Simulation summary

[HSE06] orthorhombic Ir₄Ru₅Nb₃ (Pmmm): average volume per atom = 14 Å^3/atom
[PET-MAD-S 1.6 (machine-learned potential)] cubic Cu₄TaMg (F-43m): average volume per atom = 14 Å^3/atom
[PET-OMat-S (machine-learned potential)] cubic Pt₃Rh (Pm-3m), +1.2% biaxial strain in the (001) plane: average volume per atom = 15 Å^3/atom
[PBEsol] LaYO3 (R-3), +1.5% biaxial strain in the (11-20) plane: average volume per atom = 16 Å^3/atom
[EAM (force field)] tetragonal AgCu₂Au (I-4m2): average volume per atom = 15 Å^3/atom
[PBEsol] tetragonal CoCr₈ (I4/mmm), -2.4% uniaxial strain along [100]: average volume per atom = 11 Å^3/atom
[MACE-MPA-0 (machine-learned potential)] tetragonal GaAl₂P₂As (I4mm): average volume per atom = 17 Å^3/atom
[PBEsol] ZrNbSiGe (Pmmm), +1% biaxial strain in the (100) plane: average volume per atom = 17 Å^3/atom
[PBEsol] monoclinic Al₄Pd₂CaSrSi₂ (C2): average volume per atom = 19 Å^3/atom
[HISS] cubic InAuTi₆ (Pm-3), at 1.5 GPa: average volume per atom = 17 Å^3/atom
[PBEsol] orthorhombic BiCoLa₄Sb (Amm2), -1.5% uniaxial strain along [100]: average volume per atom = 29 Å^3/atom
[optPBE-vdW] tetragonal AlInAuCuTe₄ (I-4): average volume per atom = 32 Å^3/atom